Simulation summary

We ran PBEsol ΔSCF on r²SCAN+rVV10 geometries on a surface Mg atom (bonded to 5 O, and to O of the adsorbate; 0.1 Å above the adsorbate-free surface's top heavy atom; one of 2 alike) beside reacted acetic acid (split into C2H3O2 (on Mg) and H (on O)) on bare MgO(100) surface (coverage 0.71 per nm²) (remark: its calibration, in a metal, may not carry over; other products may be lower) and found that its core-level Mg 2p3/2 binding energy (from the vacuum level of the adsorbate-free surface, calibrated to one measured line) is 53.65 eV.